Relaxed structures from a DFT study of these cases:
- an O vacancy with added N near the interface of amorphous ZrO2 on amorphous Al2O3
- an O vacancy near the interface of amorphous ZrO2 on amorphous Al2O3

They can include metastable forms and reference structures, such as a clean host or a free molecule. Learned potentials proposed many of the starting structures, and made any amorphous part.

A periodic cell (Al52NO157Zr40, charge +3), relaxed in r2SCAN:
250
Lattice="11 0 0 0 11 0 0 0 23.5601" pbc="T T T"
O 0.68 4.484 0.148
Al 3.28 7.112 0.112
Zr 10.998 6.536 0.175
Zr 4.611 2.197 0.402
Zr 1.096 9.447 0.359
O 9.584 3.072 0.524
O 7.009 7.213 0.515
O 2.307 0.122 0.58
O 3.721 5.393 0.587
Zr 8.118 1.749 0.793
O 10.046 8.269 1.036
Zr 7.994 8.875 1.056
Zr 4.465 9.957 1.083
O 1.597 7.558 1.351
O 8.574 10.893 1.425
O 4.344 7.755 1.465
O 7.436 4.972 1.568
O 0.83 1.907 1.664
O 6.292 9.782 1.795
Zr 5.375 5.767 1.857
O 4.342 1.018 1.989
O 5.007 3.621 1.986
Zr 0.01 3.766 2.138
O 10.2 5.836 2.114
O 0.718 9.853 2.365
O 6.989 1.585 2.595
Zr 2.076 0.57 2.758
O 3.318 9.828 2.8
O 1.645 4.291 3.035
Zr 10.662 8.098 3.009
O 8.504 8.923 3.122
Zr 8.338 5.351 3.338
Zr 3.006 7.894 3.32
O 3.974 6.119 3.397
O 6.678 6.695 3.381
Zr 7.479 10.761 3.441
Zr 5.219 2.333 3.54
O 9.53 3.604 3.575
O 1.252 7.105 3.965
O 3.344 1.531 4.12
O 9.124 0.745 4.188
O 6.994 3.914 4.18
O 9.424 6.975 4.383
O 1.014 0.768 4.478
O 6.061 9.569 4.465
Zr 2.716 4.906 4.559
O 4.445 3.829 4.668
Zr 7.485 7.937 4.874
O 10.915 9.005 4.923
Zr 8.422 2.512 4.997
O 6.557 1.437 5.181
O 3.488 8.275 5.368
Zr 10.465 10.853 5.503
O 1.832 3.379 5.67
O 7.555 5.987 5.701
O 8.487 9.714 5.658
Zr 5.885 4.715 5.894
Zr 2.424 1.438 5.96
Zr 10.964 7.142 5.952
O 1.633 5.878 6.085
Zr 4.869 9.549 6.156
O 10.086 2.01 6.275
O 10.192 5.183 6.274
O 4.199 5.833 6.323
O 4.239 0.513 6.387
O 7.638 3.437 6.702
O 6.546 8.362 6.693
O 1.432 10.885 6.779
O 4.863 3.276 7.161
Zr 0.73 4.162 7.181
Zr 3.003 7.045 7.34
O 1.162 8.143 7.306
Zr 5.967 1.552 7.361
Zr 8.476 5.254 7.511
O 9.414 7.379 7.614
Zr 7.915 9.71 7.587
O 10.06 10.445 7.581
O 7.947 0.825 7.713
O 6.412 5.367 7.92
O 5.931 10.478 7.898
O 1.513 2.365 7.996
O 3.784 8.855 8.01
Zr 9.741 1.602 8.264
O 9.996 3.772 8.421
Zr 0.9 9.879 8.409
O 1.385 5.683 8.482
Zr 5.06 4.314 8.925
O 4.108 1.198 9.117
O 6.278 2.609 9.192
O 4.015 6.246 9.242
O 8.574 5.667 9.517
Zr 4.449 10.206 9.492
O 0.137 0.698 9.584
O 8.603 9.292 9.555
O 3.166 3.8 9.717
Zr 9.637 7.457 9.722
Zr 2.242 1.882 9.862
O 2.299 10.455 9.881
O 0.429 8.517 9.982
O 6.005 8.597 9.983
O 9.065 2.128 10.126
Zr 2.016 5.442 10.305
Zr 9.587 4.071 10.561
O 5.998 0.05 10.703
O 0.872 3.725 10.665
O 10.673 5.994 10.883
Zr 4.752 7.386 10.85
Zr 5.551 1.994 11.003
O 5.474 4.211 11.037
O 2.708 7.21 11.146
Zr 7.435 9.707 11.176
O 3.955 9.252 11.329
Zr 10.261 0.896 11.493
Zr 1.797 9.084 11.546
O 3.666 1.799 11.577
O 8.853 7.732 11.737
O 8.31 0.356 11.944
O 1.278 1.523 11.89
O 8.249 4.529 12.069
O 6.219 6.627 12.127
Al 6.533 4.86 12.221
O 10.159 2.836 12.293
O 0.037 10.071 12.251
Al 0.839 3.294 12.397
Al 10.175 6.593 12.522
N 1.533 5.933 12.705
O 6.449 2.119 12.848
O 0.849 7.295 12.859
Al 2.708 1.356 13.027
Al 7.543 7.357 13.145
O 7.071 9.097 13.088
O 0.488 5.062 13.186
O 2.166 10.445 13.341
Al 8.11 1.373 13.476
O 2.157 3.147 13.588
O 9.867 0.764 13.817
O 8.929 6.298 13.773
O 4.138 0.757 13.968
O 6.587 4.648 13.98
Al 0.344 10.646 14.03
Al 2.755 6.505 14.104
O 3.384 8.15 14.149
Al 8.35 4.55 14.18
Al 5.617 1.577 14.366
O 8.63 2.822 14.444
Al 3.566 10.02 14.446
O 4.373 5.861 14.504
O 7.019 0.482 14.64
Al 6.872 9.718 14.761
O 6.734 7.312 14.869
O 0.939 1.19 15.016
Al 10.223 2.098 15.07
Al 1.557 3.98 15.083
Al 4.912 7.594 15.125
O 5.179 9.457 15.199
Al 5.404 4.643 15.281
O 1.951 5.709 15.436
O 10.84 9.603 15.36
O 5.23 2.873 15.507
O 10.826 3.8 15.485
O 8.216 9.163 15.767
O 8.378 5.17 15.967
O 2.971 10.617 16.007
Al 8.178 7.287 16.058
Al 2.182 1.206 16.295
O 2.436 3.062 16.279
O 9.955 7.053 16.366
O 9.63 1.189 16.47
Al 9.291 10.392 16.53
Al 10.174 5.162 16.634
Al 0.041 8.428 16.678
O 4.358 7.343 16.775
O 5.799 4.883 17.045
Al 2.153 6.178 17.163
O 5.181 0.743 17.258
Al 5.451 2.408 17.279
Al 4.247 10.298 17.271
O 1.596 7.871 17.38
O 7.197 2.806 17.502
Al 7.591 4.609 17.504
O 0.61 5.459 17.612
O 7.346 7.13 17.647
Al 8.48 1.632 17.723
O 10.329 9.679 17.79
O 7.981 10.946 17.769
O 2.417 1.425 18.005
Al 5.607 7.6 17.968
Al 2.523 3.266 18.076
O 9.479 4.293 18.084
O 5.533 9.345 18.136
O 3.136 5.13 18.175
O 2.939 10.014 18.485
O 4.377 3.111 18.582
Al 4.873 4.948 18.66
Al 2.072 8.607 18.93
Al 6.904 10.168 18.893
O 1.082 3.488 19.151
O 7.53 5.062 19.243
O 9.077 1.995 19.31
Al 0.062 5.002 19.283
O 5.291 6.578 19.348
Al 7.963 6.885 19.45
Al 10.632 10.333 19.423
Al 2.608 0.441 19.547
O 9.699 6.743 19.659
O 7.635 8.765 19.686
O 0.79 0.573 19.822
Al 8.731 3.771 19.763
O 0.595 8.924 19.84
O 6.636 0.368 20.244
O 1.07 6.177 20.223
O 2.988 7.871 20.207
Al 0.91 2.267 20.417
O 2.68 1.988 20.486
O 5.266 4.411 20.459
Al 3.913 3.19 20.638
Al 10.942 7.492 20.619
O 9.366 10.716 20.556
Al 8.196 1.222 20.701
O 10.167 4.17 20.742
O 3.677 10.598 20.829
O 7.746 2.976 21.025
Al 2.64 6.271 21.052
Al 5.666 6.054 21.184
O 7.241 6.895 21.196
O 2.925 4.497 21.399
Al 7.21 8.638 21.402
Al 3.921 8.828 21.415
Al 5.239 0.223 21.453
O 5.007 2.183 21.624
O 5.626 9.316 21.67
Al 6.325 3.424 21.854
O 4.287 6.924 21.965
O 0.392 2.388 22.123
O 0.023 8.039 22.311
Al 9.484 10.576 22.311
O 8.421 0.965 22.476
Al 10.292 3.826 22.558
O 6.316 5.03 22.602
O 8.349 9.247 22.6
O 1.921 6.343 22.719
O 9.376 5.486 22.937
O 3.083 8.891 23.081
O 0.024 10.928 23.057
O 5.101 0.29 23.238
Al 2.454 4.521 23.164
Al 1.234 1.502 23.491
O 2.724 2.746 23.463
O 6.556 2.667 23.508
Al 7.698 5.696 23.477

A periodic cell (Al52NO157Zr40, charge +4, net moment 1 μB), relaxed in r2SCAN:
250
Lattice="11 0 0 0 11 0 0 0 23.5601" pbc="T T T"
O 0.698 4.512 0.139
Zr 10.993 6.537 0.239
Zr 1.111 9.488 0.308
Zr 4.6 2.239 0.44
O 2.316 0.148 0.518
O 3.851 5.381 0.513
O 6.894 7.158 0.526
O 9.586 3.077 0.559
Zr 8.081 1.776 0.795
O 9.786 8.105 1.041
Zr 7.867 8.857 1.019
Zr 4.394 10.015 1.079
O 8.499 10.897 1.362
O 1.306 7.678 1.472
O 4.275 7.765 1.478
O 0.846 1.925 1.626
O 7.438 4.939 1.574
O 6.199 9.79 1.807
Zr 5.405 5.752 1.912
O 4.279 1.028 2.002
O 4.99 3.626 2.04
O 10.17 5.707 2.088
Zr 10.987 3.752 2.178
O 0.545 10.006 2.244
O 6.924 1.593 2.564
Zr 2.016 0.607 2.757
O 3.168 9.818 2.752
Zr 10.627 8.245 2.924
O 1.677 4.301 2.976
O 8.438 8.983 3.1
Zr 8.365 5.352 3.346
Zr 2.978 7.881 3.331
O 3.956 6.109 3.409
O 6.685 6.692 3.368
Zr 7.423 10.775 3.415
Zr 5.191 2.311 3.595
O 9.544 3.604 3.654
O 1.182 7.136 3.949
O 3.306 1.545 4.138
O 9.043 0.747 4.231
O 6.996 3.933 4.202
O 9.425 7.011 4.316
O 0.966 0.784 4.475
Zr 2.731 4.832 4.535
O 6.04 9.604 4.476
O 4.459 3.82 4.733
O 10.934 9.081 4.845
Zr 7.479 7.952 4.858
Zr 8.374 2.531 5.054
O 6.491 1.489 5.204
O 3.449 8.256 5.327
Zr 10.407 10.868 5.52
O 1.733 3.349 5.603
O 7.568 6.016 5.711
O 8.509 9.634 5.694
Zr 0.068 7.168 5.769
Zr 5.92 4.713 5.944
Zr 2.376 1.415 5.978
O 1.671 5.851 6.022
Zr 4.841 9.499 6.168
O 10.084 2.033 6.313
O 4.201 0.461 6.405
O 10.209 5.362 6.385
O 4.234 5.832 6.416
O 7.718 3.531 6.734
O 6.494 8.316 6.654
O 1.389 10.841 6.762
Zr 0.702 4.142 7.149
O 4.924 3.268 7.204
O 1.063 8.098 7.303
Zr 5.874 1.451 7.443
Zr 2.962 6.99 7.362
Zr 8.477 5.364 7.566
Zr 7.924 9.565 7.624
O 10.02 10.466 7.581
O 7.871 0.79 7.675
O 9.077 7.538 7.83
O 1.624 2.362 7.932
O 6.422 5.403 7.986
O 3.733 8.793 7.976
O 5.906 10.355 7.964
Zr 9.612 1.608 8.268
O 10.025 3.774 8.44
O 1.476 5.636 8.445
Zr 0.841 9.874 8.396
Zr 5.114 4.287 8.968
O 4.212 1.131 9.083
O 6.306 2.569 9.229
O 3.928 6.256 9.397
Zr 4.39 10.095 9.499
O 0.07 0.736 9.553
O 8.627 5.646 9.607
O 8.629 9.458 9.628
O 3.222 3.728 9.682
O 2.282 10.571 9.729
Zr 2.245 1.771 9.8
Zr 9.54 7.493 9.89
O 0.456 8.467 10.052
O 9.024 2.178 10.169
O 5.902 8.504 10.155
Zr 2.072 5.29 10.26
O 0.9 3.66 10.609
Zr 9.61 4.091 10.589
O 5.815 10.926 10.865
Zr 5.551 1.907 10.997
Zr 4.668 7.255 11.036
O 5.473 4.153 11.064
O 10.712 6.01 11.063
O 3.591 8.985 11.185
Zr 7.402 9.682 11.215
Zr 10.223 0.962 11.481
O 3.648 1.749 11.505
O 8.514 7.806 11.588
Zr 1.541 8.987 11.697
O 1.276 1.464 11.842
O 2.707 6.615 11.764
O 8.269 0.389 11.962
O 8.233 4.449 12.124
O 10.243 2.901 12.332
Al 6.518 4.75 12.278
O 6.178 6.515 12.27
O 10.968 10.141 12.251
Al 0.953 3.273 12.377
Al 10.673 6.312 12.814
O 6.44 2.116 12.885
Al 2.724 1.276 12.956
Al 7.598 7.317 13.093
O 0.905 5.009 13.2
O 0.811 7.646 13.156
O 7.085 9.06 13.154
O 2.131 10.402 13.41
Al 8.114 1.359 13.509
O 2.234 2.967 13.579
Al 2.278 6.654 13.598
N 3.933 5.266 13.666
O 9.088 6.271 13.694
O 4.196 0.654 13.847
O 9.862 0.782 13.828
O 6.652 4.54 14.046
Al 8.44 4.518 14.097
O 3.491 8.014 14.06
Al 0.317 10.672 14.053
Al 5.632 1.482 14.339
Al 3.601 9.992 14.441
O 8.659 2.809 14.48
O 7.042 0.444 14.683
O 4.516 5.542 14.768
Al 6.904 9.681 14.787
Al 1.612 4.133 14.875
O 6.749 7.233 14.882
O 0.921 1.181 15.038
Al 10.268 2.12 15.066
Al 4.934 7.605 15.083
O 5.2 9.412 15.191
O 2.033 5.894 15.276
O 10.883 3.868 15.444
O 10.809 9.641 15.395
Al 5.708 4.343 15.467
O 5.333 2.628 15.679
O 8.225 9.124 15.822
O 8.42 5.175 15.95
Al 8.206 7.256 16.049
O 3.128 10.769 16.002
Al 2.21 1.334 16.218
O 2.438 3.189 16.17
O 10.014 7.034 16.379
O 9.701 1.215 16.49
Al 9.312 10.403 16.542
Al 10.223 5.16 16.573
O 4.29 7.217 16.705
Al 0.057 8.45 16.68
Al 2.529 6.366 16.944
O 5.901 4.882 17.116
O 1.619 7.89 17.39
Al 4.175 10.371 17.403
Al 5.576 2.285 17.481
O 7.29 2.855 17.602
Al 7.684 4.717 17.576
O 0.726 5.574 17.571
O 7.365 7.059 17.631
O 8.002 0.004 17.746
Al 8.577 1.662 17.743
O 5.369 0.611 17.773
O 10.329 9.665 17.817
O 2.498 1.524 17.927
Al 5.602 7.531 17.914
Al 2.59 3.37 17.962
O 9.559 4.424 18.105
O 3.204 5.165 18.059
O 5.418 9.243 18.053
O 4.411 3.128 18.55
O 2.804 10.098 18.498
Al 4.892 4.92 18.672
Al 6.711 10.328 18.742
O 1.105 3.673 18.976
Al 2.008 8.652 18.963
O 9.18 2.029 19.334
O 7.606 5.119 19.326
Al 0.025 5.188 19.297
O 5.283 6.562 19.306
Al 7.985 6.991 19.442
Al 10.593 10.401 19.426
Al 2.505 0.586 19.515
O 7.55 8.883 19.538
O 0.694 0.732 19.702
O 9.741 6.796 19.664
Al 8.764 3.788 19.792
O 0.575 9.017 19.91
O 6.629 0.422 20.247
O 2.982 7.947 20.21
Al 0.711 2.455 20.338
O 1.063 6.279 20.281
O 2.529 2.173 20.398
O 5.227 4.432 20.451
O 9.346 10.726 20.589
Al 8.204 1.227 20.694
Al 3.834 3.267 20.694
O 10.287 4.108 20.703
Al 10.929 7.588 20.697
O 3.604 10.752 20.802
O 7.731 2.976 20.976
Al 5.735 6.09 21.126
Al 2.645 6.354 21.092
O 7.235 7.05 21.123
Al 7.167 8.8 21.267
Al 5.206 0.322 21.441
O 2.876 4.587 21.411
Al 3.878 8.971 21.368
O 4.946 2.228 21.605
O 5.568 9.421 21.577
Al 6.315 3.438 21.818
O 4.344 6.949 21.899
O 0.367 2.399 22.116
O 0.024 8.093 22.382
Al 9.432 10.606 22.36
O 8.413 1.028 22.472
O 6.431 5.061 22.48
Al 10.313 3.835 22.611
O 8.251 9.296 22.574
O 1.991 6.439 22.813
O 9.38 5.473 22.898
O 0.008 10.939 23.033
O 3.126 8.909 23.056
O 5.085 0.337 23.235
Al 2.469 4.571 23.192
O 2.734 2.785 23.428
Al 1.242 1.53 23.455
O 6.524 2.711 23.479
Al 7.713 5.683 23.504
Al 3.523 7.108 23.541

A periodic cell (Al52NO157Zr40, charge +4, net moment 1 μB), relaxed in r2SCAN:
250
Lattice="11 0 0 0 11 0 0 0 23.5601" pbc="T T T"
O 0.738 4.5 0.134
Zr 0.054 6.536 0.21
Zr 4.628 2.21 0.419
Zr 1.115 9.451 0.359
O 9.622 3.079 0.525
O 3.873 5.35 0.503
O 6.997 7.183 0.486
O 2.325 0.116 0.558
Zr 8.129 1.779 0.795
O 9.945 8.208 1.001
Zr 7.95 8.85 1.003
Zr 4.435 9.966 1.057
O 8.547 10.901 1.405
O 1.41 7.608 1.494
O 4.329 7.73 1.461
O 7.444 4.933 1.567
O 0.881 1.931 1.661
O 6.258 9.766 1.771
Zr 5.378 5.712 1.922
O 4.315 1.006 1.995
O 4.998 3.608 2.027
O 10.198 5.788 2.108
Zr 0.029 3.777 2.163
O 0.616 9.927 2.345
O 6.955 1.595 2.563
O 3.248 9.802 2.745
Zr 2.069 0.578 2.755
O 1.637 4.389 3.046
Zr 10.597 8.156 2.953
O 8.478 8.918 3.073
Zr 8.366 5.326 3.324
Zr 2.95 7.877 3.299
O 3.919 6.096 3.389
O 6.676 6.667 3.365
Zr 7.459 10.763 3.35
Zr 5.187 2.293 3.577
O 9.53 3.574 3.58
O 3.297 1.56 4.119
O 1.135 7.315 4.08
O 9.033 0.747 4.249
O 7 3.944 4.197
O 9.396 6.957 4.349
O 1.009 0.744 4.493
O 6.137 9.61 4.486
Zr 2.748 4.855 4.61
O 4.467 3.816 4.705
Zr 7.474 7.903 4.836
Zr 8.344 2.545 5.029
O 10.707 9.047 4.99
O 6.471 1.51 5.178
O 3.492 8.273 5.266
Zr 10.441 0.019 5.543
O 1.785 3.326 5.614
O 8.641 9.541 5.641
O 7.512 6.01 5.745
Zr 2.427 1.406 6.013
Zr 5.886 4.704 5.951
Zr 10.905 7.088 5.958
O 1.587 5.843 6.055
Zr 4.844 9.466 6.152
O 4.235 0.423 6.279
O 10.093 2.061 6.286
O 10.13 5.184 6.276
O 4.158 5.823 6.354
O 7.654 3.469 6.729
O 6.565 8.353 6.661
O 1.375 10.881 6.791
Zr 0.666 4.093 7.125
O 4.831 3.246 7.182
O 1.115 8.102 7.307
Zr 5.845 1.464 7.366
Zr 2.929 6.953 7.43
O 7.867 0.802 7.543
Zr 8.451 5.306 7.571
Zr 7.895 9.679 7.599
O 9.986 10.496 7.574
O 9.342 7.355 7.705
O 1.529 2.363 7.93
O 5.883 10.404 7.925
O 6.385 5.321 7.971
O 3.772 8.76 7.967
Zr 9.595 1.631 8.276
O 9.976 3.761 8.443
O 1.381 5.586 8.443
Zr 0.763 9.826 8.394
O 3.939 1.051 8.866
Zr 5.051 4.234 8.982
O 6.179 2.464 9.21
O 4.012 6.11 9.331
O 0.06 0.747 9.534
O 8.48 9.376 9.521
Zr 4.357 10.142 9.475
O 8.543 5.609 9.595
O 3.144 3.701 9.725
Zr 2.212 1.811 9.788
O 2.203 10.393 9.841
Zr 9.486 7.454 9.903
O 5.856 8.501 10.015
O 0.175 8.646 10.008
O 8.893 2.123 10.092
Zr 2.02 5.364 10.272
Zr 9.55 4.03 10.59
O 2.425 7.397 10.6
O 0.786 3.74 10.679
O 5.869 10.992 10.661
Zr 4.608 7.378 10.929
Zr 5.619 1.934 11.09
O 5.485 4.112 11.075
O 10.605 6.036 11.075
Zr 7.33 9.678 11.198
O 3.691 1.665 11.439
O 3.843 9.222 11.416
Zr 10.208 0.804 11.452
Zr 1.704 9.129 11.485
O 8.407 7.854 11.571
O 1.273 1.452 11.802
O 8.25 0.33 11.961
O 8.215 4.484 12.137
O 10.101 2.678 12.203
O 6.089 6.581 12.202
Al 6.492 4.837 12.268
O 10.992 10.045 12.31
Al 0.799 3.189 12.398
N 2.121 6.124 12.521
Al 10.613 6.153 12.842
Al 2.746 1.301 12.927
O 6.509 2.151 12.9
O 1.179 7.189 12.938
Al 7.511 7.377 13.103
O 6.935 9.124 13.147
O 0.341 4.655 13.408
O 2.158 10.477 13.374
Al 8.164 1.389 13.5
O 2.199 3.007 13.531
O 9.023 6.355 13.686
O 4.25 0.707 13.822
O 9.852 0.747 13.862
O 6.587 4.624 14.037
Al 8.376 4.563 14.121
Al 0.349 10.68 14.062
Al 2.839 6.587 14.178
O 3.526 8.21 14.204
Al 5.653 1.573 14.37
Al 3.615 10.062 14.431
O 8.691 2.854 14.457
O 4.393 5.873 14.629
O 7.06 0.522 14.698
Al 6.887 9.764 14.807
Al 1.455 4.028 14.925
O 6.781 7.304 14.88
O 0.894 1.217 15.055
Al 10.231 2.109 15.136
Al 4.989 7.61 15.188
Al 5.378 4.597 15.303
O 1.878 5.777 15.402
O 5.222 9.524 15.396
O 10.871 9.624 15.394
O 5.216 2.809 15.567
O 10.828 3.763 15.717
O 8.249 9.177 15.768
O 8.42 5.196 15.951
Al 8.215 7.321 16.036
O 3.08 10.788 15.962
Al 2.193 1.315 16.244
O 2.409 3.172 16.203
O 9.989 7.077 16.35
O 9.639 1.189 16.51
Al 9.322 10.399 16.539
Al 10.199 5.218 16.633
Al 0.066 8.455 16.697
O 4.395 7.352 16.817
O 5.809 4.892 17.047
Al 2.113 6.195 17.134
Al 4.329 10.283 17.206
Al 5.457 2.37 17.338
Al 7.56 4.602 17.414
O 1.624 7.898 17.374
O 5.288 0.701 17.523
O 7.208 2.82 17.52
Al 8.472 1.615 17.728
O 0.576 5.532 17.687
O 7.404 7.151 17.652
O 10.333 9.672 17.821
O 7.986 10.945 17.757
O 2.424 1.508 17.954
Al 2.479 3.333 18.011
Al 5.653 7.603 17.981
O 3.107 5.169 18.148
O 9.429 4.382 18.159
O 5.523 9.314 18.201
O 2.965 10.057 18.409
O 4.353 3.154 18.559
Al 4.826 4.968 18.608
Al 2.136 8.649 18.904
Al 6.846 10.252 18.86
O 1.076 3.536 19.161
O 7.708 5.089 19.184
O 9.12 1.993 19.298
O 5.348 6.538 19.321
Al 0.117 5.085 19.373
Al 8.085 7.061 19.404
Al 10.678 10.36 19.428
Al 2.657 0.488 19.466
O 7.695 8.875 19.647
O 9.791 6.814 19.678
O 0.839 0.605 19.778
Al 8.808 3.713 19.812
O 0.676 8.97 19.854
O 3.054 7.891 20.178
O 6.67 0.405 20.259
O 1.118 6.216 20.321
Al 0.966 2.277 20.407
O 5.378 4.398 20.384
O 2.725 2.014 20.452
Al 3.97 3.204 20.582
O 9.436 10.75 20.587
Al 8.241 1.207 20.708
Al 0.023 7.566 20.667
O 10.195 4.218 20.769
O 3.712 10.635 20.778
O 7.785 2.964 21.02
Al 5.766 6.051 21.123
Al 2.716 6.306 21.062
O 7.296 6.955 21.081
Al 7.237 8.696 21.348
Al 5.257 0.272 21.445
O 3.017 4.533 21.369
Al 3.956 8.895 21.366
O 5.035 2.207 21.608
O 5.655 9.354 21.651
Al 6.363 3.421 21.844
O 4.393 6.931 21.904
O 0.425 2.4 22.107
Al 9.504 10.599 22.343
O 0.126 8.088 22.36
O 8.433 0.982 22.488
O 6.439 5.045 22.509
Al 10.342 3.846 22.581
O 8.365 9.261 22.572
O 2.041 6.38 22.778
O 9.421 5.503 22.956
Al 2.517 4.53 23.144
O 3.148 8.876 23.059
O 0.041 10.948 23.09
O 5.099 0.313 23.232
O 2.755 2.753 23.441
Al 1.26 1.511 23.482
O 6.565 2.697 23.507
Al 7.742 5.672 23.506
Al 3.534 7.082 23.543
